[r2SCAN meta-GGA] zinc-blende Ge₀.₅Si₀.₅, sodium atom occupying a silicon lattice site: closest sodium–germanium distance, charge state 0 = 2.64 angstrom, sodium displacement from the lattice site in the 0 charge state = 1.09 angstrom, closest sodium–germanium distance, charge state -2 = 2.65 angstrom, sodium displacement from the lattice site in the -2 charge state = 1.11 angstrom